When BaAg₂IrF₈ in P2/m is calculated with DFT-r2SCAN, the atomic volume is 15.4 Å³ per atom.